Calculated properties

## rhombohedral C₁₂H₉O₃PSe (R3c)
r2SCAN+rVV10 results
heat of formation: -0.1 eV per atom